Calculations on a Cl atom (bonded to Zr) of intact adsorbed ZrCl4 on hydroxylated (-111) surface of monoclinic HfO2 with 2.3 terminal and 2.3 bridging OH groups per nm² (coverage 0.76 per nm²) with HSE06 ΔSCF on r2SCAN+rVV10 geometries (remark: not checked against measurements; at best metastable, as a reacted form is lower; a bond of the surface opens) yield a ΔBE(Cl 2p3/2) vs. Cl bonded to Zr in ZrCl4(g) of -2.65 eV.
Calculations on *MoO(NH3)Cl → *MoO(HCl)(NH2) on β-Mo2N(001) (Mo/N termination) with r2SCAN+rVV10//rev-vdW-DF2 (remark: this method puts whole depositions too far uphill) yield an energy change of the surface reaction, each species adsorbed on its own of 2.30 eV.
Calculations on LaCl3(OH2)⁻(g) → LaCl3⁻(g) + H2O(g) with ωB97M-V//ωB97X-D3(BJ) (remark: not checked against measurements) yield a ΔE_diss(0 K) of 0.49 eV.
Calculations on Cu at an interstitial site (Cu_i) in ZnO (charge +1, no free-carrier scattering, averaged over directions) with PBEsol (partly with r2SCAN force constants) + T-matrix and Boltzmann transport (remark: the same calculation in r2SCAN missed its lab check on dopants that give free carriers; the defect's scattering is probably a little low) yield a phononic thermal conductivity at room temperature with 1 × 10¹⁷ defects per cubic centimeter of 46.3 W/(m·K), a κ_lat(300 K) at a defect concentration of 1×10¹⁸ cm⁻³ of 45.6 W/(m·K), a κ_lat(300 K) at a defect concentration of 1×10¹⁹ cm⁻³ of 40.9 W/(m·K), a κL at room temperature with 1 × 10²⁰ defects/cm³ of 26.3 W/(m·K) and a lattice part of the thermal conductivity at room temperature with 1 × 10²¹ defects per cm³ of 10.5 W/(m·K).